DFT results

vdW-DF3-opt1 run on orthorhombic RuB2 finished: DOS within ~0.4 eV of EF = 0.258 states/eV per atom
BEEF-vdW run on Ta5Ru3 (No. 123) finished: DOS within ~0.4 eV of EF = 1.021 states/eV per atom
DFT (PBEsol) run on Mg3Pd12Ga (No. 123), neutral nitrogen interstitial, 32-atom host supercell finished: DOS within ~0.4 eV of EF = 0.745 states/eV per atom
DFT (PBEsol) run on Y3Ru3Ga8 (No. 12), neutral yttrium vacancy (12-fold site), 28-atom host supercell finished: DOS within ~0.4 eV of EF = 0.605 states/eV per atom
optB88-vdW run on Ir2Ni3Cu3Al8 (P4mm), Ag substituting for Cu (next to 8 Al, 1 Cu and 5 Ir), 1 in 6 finished: DOS within ~0.4 eV of EF = 0.341 states/eV per atom
rVV10 run on AuAg2SiSe4 (I-42m), Sb substituting for Si, 1 in 4 finished: DOS within ~0.4 eV of EF = 0.456 states/eV per atom
DFT (r2SCAN) run on La6Ge2AsTe3 (P-1) finished: DOS within ~0.4 eV of EF = 0.263 states/eV per atom
hybrid DFT (HSE06) run on Sc2Co3Ge (No. 194) finished: DOS within ~0.4 eV of EF = 0.456 states/eV per atom
DFT (r2SCAN) run on CaLaSe2 (No. 123), neutral lanthanum vacancy, 32-atom host supercell finished: DOS within ~0.4 eV of EF = 0.291 states/eV per atom
DFT (r2SCAN) run on Mg9LaY2 (No. 12), neutral magnesium-on-yttrium antisite, 36-atom host supercell finished: DOS within ~0.4 eV of EF = 0.723 states/eV per atom
DFT (r2SCAN) run on AgZn7Ga4 (No. 164), neutral zinc vacancy (site 1 of 4), 48-atom host supercell finished: DOS within ~0.4 eV of EF = 0.305 states/eV per atom
HSE06+D3(BJ) run on ordered W0.25Mo0.75S0.5Te1.5 (No. 6), molybdenum-site bismuth (site 3 of 3), 1 out of 6 finished: DOS within ~0.4 eV of EF = 0.213 states/eV per atom
vdW-DF-C09 run on Ga8Al2N4As3P3 (No. 6) finished: DOS within ~0.4 eV of EF = 0.084 states/eV per atom
r2SCAN+SOC run on Ba5Ga5Si (No. 187), neutral silicon-on-gallium antisite (4-fold site), 33-atom host supercell finished: DOS within ~0.4 eV of EF = 0.344 states/eV per atom
r2SCAN+rVV10 run on CuO (P42/mmc), Br substituting for O, 1 in 16 finished: DOS within ~0.4 eV of EF = 0.556 states/eV per atom
r2SCAN+SOC run on Ti4NbN4 (No. 87) finished: DOS within ~0.4 eV of EF = 0.427 states/eV per atom
optB88-vdW run on Zr3Ta4C7 (No. 12), zirconium-site hafnium (site 1 of 2), 1 out of 9 finished: DOS within ~0.4 eV of EF = 0.271 states/eV per atom
DFT (r2SCAN) run on hexagonal ZrO (P-62m), Ag substituting for Zr (6-fold site), 1 in 18 finished: DOS within ~0.4 eV of EF = 0.247 states/eV per atom
DFT (LDA) run on Mg2NiSi (No. 194), (10-10) facet, 10.6 Å thick finished: DOS within ~0.4 eV of EF = 0.375 states/eV per atom
DFT (PBEsol) run on Sr2Pd3CuZn4 (No. 115), zinc-site aluminum (site 1 of 3), 25% Al doping finished: DOS within ~0.4 eV of EF = 0.426 states/eV per atom
TPSS run on GeSi8C (R3m) finished: DOS within ~0.4 eV of EF = 0.072 states/eV per atom
rVV10 run on Zr2Pd3Te10 (No. 2), neutral palladium vacancy (site 1 of 2), 30-atom host supercell finished: DOS within ~0.4 eV of EF = 0.475 states/eV per atom
GFN1-xTB (tight binding) run on Si5C (No. 36) finished: DOS within ~0.4 eV of EF = 0.174 states/eV per atom
DFT (PBEsol) run on In5N2PAs2 (No. 8), neutral copper interstitial, 30-atom host supercell finished: DOS within ~0.4 eV of EF = 0.126 states/eV per atom
DFT (r2SCAN) run on HfZr12Zn3 (P4/mmm), neutral Hf-on-Zr antisite (site 1 of 5), 32-atom cell finished: DOS within ~0.4 eV of EF = 0.966 states/eV per atom
DFT (r2SCAN) run on Ca2PtGe2 (No. 12), neutral platinum-on-germanium antisite (9-fold site), 30-atom host supercell finished: DOS within ~0.4 eV of EF = 0.399 states/eV per atom
DFT (r2SCAN) run on Ta3Nb5C4 (P3m1), Hf substituting for Ta (site 1 of 3), 1 in 12 finished: DOS within ~0.4 eV of EF = 0.348 states/eV per atom
SCAN run on YAg (No. 166) finished: DOS within ~0.4 eV of EF = 0.629 states/eV per atom
DFT (LDA) run on 2H-TaSe2 finished: DOS within ~0.4 eV of EF = 0.665 states/eV per atom
HISS run on CaY2Au3 (P4/mmm) finished: DOS within ~0.4 eV of EF = 0.461 states/eV per atom
HISS run on Ta2TiVFe2 (C2/m) finished: DOS within ~0.4 eV of EF = 0.402 states/eV per atom
SCAN+rVV10 run on NbRh (No. 51) finished: DOS within ~0.4 eV of EF = 0.835 states/eV per atom